Calculated properties

According to MACE-MPA-0 (machine-learned potential), VAlO₃ in R32 (+1.5% (0001) biaxial strain, out-of-plane dimension fixed) has an E(ε) − E(0) of 6.704 meV per atom and a mean in-plane stress σ_∥ (positive = tensile) of 7.131 GPa. At the PET-OMat-S (machine-learned potential) level, Zr₂TaCo₂Si₃ in Cmc2₁ ((001) in-plane biaxial strain of +1.6%) shows an E(ε) − E(0) of 7.699 meV per atom and a mean in-plane stress σ_∥ (positive = tensile) of 5.091 GPa. At the PBEsol level, Rb₂Au₂I₅Cl in Cm (-3% (100) biaxial strain, out-of-plane dimension fixed) shows an E(ε) − E(0) of 11.59 meV per atom and a mean in-plane stress σ_∥ (positive = tensile) of -1.814 GPa. According to rigid-ion Morse (force field), GeSi₂O₆ in C2 ((001) in-plane biaxial strain of +2.4%) has an E(ε) − E(0) of 3.526 meV per atom and a mean in-plane stress σ_∥ (positive = tensile) of 1.690 GPa. At the PBEsol level, rhombohedral Ba₂BiTaO₆ (+2% (0001) biaxial strain, out-of-plane dimension fixed) shows an E(ε) − E(0) of 11.44 meV per atom and a mean in-plane stress σ_∥ (positive = tensile) of 5.865 GPa. At the MACE-MPA-0+D3(BJ) (machine-learned potential) level, ordered In₀.₅Ga₀.₅P in Pmn2₁ (-1% [100] uniaxial strain) shows an E(ε) − E(0) of 0.682 meV per atom and a σ (uniaxial, tension positive) of -0.956 GPa. At the SevenNet-l3i5+D3(BJ) (machine-learned potential) level, ordered Hf₀.₅Ti₀.₅O₂ in P2₁/m (+1.2% [010] uniaxial strain) shows an E(ε) − E(0) of 0.729 meV per atom and a σ (uniaxial, tension positive) of 1.796 GPa. According to PBE, Al₄As₃PO₁₆ in I4̄ (-1.5% [001] uniaxial strain) has an E(ε) − E(0) of 0.533 meV per atom and a σ (uniaxial, tension positive) of -0.579 GPa. According to MACE-MPA-0 (machine-learned potential), ordered In₀.₆Al₀.₄P in R3m ((0001) in-plane biaxial strain of +1.2%) has an E(ε) − E(0) of 3.468 meV per atom and a mean in-plane stress σ_∥ (positive = tensile) of 1.884 GPa. According to EDIP (force field), 8H-SiC in P6₃mc (-4.5% [0001] uniaxial strain) has an E(ε) − E(0) of 27.26 meV per atom and a σ (uniaxial, tension positive) of -18.43 GPa. At the r2SCAN level, Sn₂Ge₃SSe₄ in Cm (+1% (001) biaxial strain, out-of-plane dimension fixed) shows an E(ε) − E(0) of 1.604 meV per atom and a mean in-plane stress σ_∥ (positive = tensile) of 1.135 GPa. According to PBE, β-NaFeO2-type ZnGeN₂ ((001) in-plane biaxial strain of -1.2%) has an E(ε) − E(0) of 4.107 meV per atom and a mean in-plane stress σ_∥ (positive = tensile) of -4.638 GPa. At the MEAM (force field) level, CuZr in Cmcm (+3% uniaxial strain along [001]) (remark: doubtful: it relaxed to a cell whose proportions differ from the given one's by over 8%) shows an E(ε) − E(0) of 3.847 meV per atom and a σ (uniaxial, tension positive) of 2.409 GPa. At the PBE level, KBiHf₂O₆ in Amm2 (+4.5% (001) biaxial strain, out-of-plane dimension fixed) (remark: doubtful) shows an E(ε) − E(0) of 57.29 meV per atom. At the PBE level, GeY₂S₄ in I4̄m2 (+2.25% strain along the [001] axis, no transverse cell relaxation) shows an E(ε) − E(0) of 4.004 meV per atom and a σ (uniaxial, tension positive) of 2.395 GPa. At the GFN1-xTB (tight binding) level, Ti₄NbN₅ in C2/m (-1% [100] uniaxial strain) shows an E(ε) − E(0) of 0.805 meV per atom and a σ (uniaxial, tension positive) of -3.025 GPa.